SiH2Cl2 on the bare dimer-reconstructed (100) surface of diamond, (2×1) with symmetric dimers, coverage 0.99 per nm², reacted: split into SiHCl2 (on C) and H (on C), 1 Si-H bond opened / ωB97M-V//r²SCAN+rVV10 (remark: the same calculation in r2SCAN+rVV10 missed its lab check; other products may be lower) / adsorption energy of the reacted state relative to the gas-phase molecule (negative if exothermic): -4.30 eV